First-principles data

With r2SCAN meta-GGA, we obtain for orthorhombic LaPaS3 (space group No. 62) an absolute local spin moment on Pa including SOC of 0.98 μ_B.
Calculations on trigonal LiBiMgBr6 (space group No. 163) with r2SCAN+rVV10 yield a formation energy per atom of -1.29 eV atom⁻¹.
With r2SCAN meta-GGA, we obtain for monoclinic KGdPdO3 (space group No. 12) a stiffness matrix element C44 of 25.3 GPa, a stiffness matrix element C55 of 31.3 GPa, a stiffness matrix element C66 of 66.5 GPa, a stiffness matrix element C15 of 19.4 GPa, a stiffness matrix element C25 of 6.2 GPa and a stiffness matrix element C35 of 3.0 GPa.
With r2SCAN meta-GGA, we obtain for LaAuZn3 (space group Cmcm) an avg. Bader charge (La) of 1.60 e, an avg. Bader charge (Au) of -1.17 e and an avg. Bader charge (Zn) of -0.14 e.